Computed values

| Formula | Space group | System | Functional | Remark | Formation energy [eV] |
|---|---|---|---|---|---|
| Fe₃Co₂PtNi₆ | Pmm2, #25 | neutral Fe_{Pt} defect, vs. pure elements, 48 atoms/cell | BEEF-vdW | doubtful: it includes the strain energy of another functional's geometry | 0.4 |
| HfPd₂In | P4/mmm, #123 | neutral Hf_{In} defect, vs. pure elements, 32 atoms/cell | HSE | doubtful: it includes the strain energy of another functional's geometry | 0.3 |
| ScRh6Ga5 | C2/m | neutral Rh vacancy (next to 7 Ga, 6 Rh and 1 Sc), 36-atom cell, from the pure elements | GGA-PBEsol | - | 1.5 |
| VGa₂O₄ | Imma, #74 | neutral Va_{O} defect (next to 2 Ga and 2 V), vs. pure elements, 28 atoms/cell | AM05 | doubtful: it includes the strain energy of another functional's geometry | 3.5 |
| Co₃Sn₂S₂ | R-3m, #166 | neutral v_{S} defect, vs. pure elements, 28 atoms/cell | PET-OMat-S (machine-learned potential) | - | 2.4 |
| Al₄NPAs₂ | Pmm2, #25 | neutral Alᵢ defect, vs. pure elements, 32 atoms/cell | vdW-DF3-opt2 | doubtful: it includes the strain energy of another functional's geometry | 1.7 |
| CaLaCo₄ | F-43m, #216 | neutral v_{Ca} defect, vs. pure elements, 24 atoms/cell | GGA-PBEsol | - | 0.9 |
| Mg₂HfPd₉ | P4/mmm, #123 | neutral v_{Pd} defect (site 2 of 4), vs. pure elements, 48 atoms/cell | PET-MAD-S 1.6 (machine-learned potential) | - | 1.4 |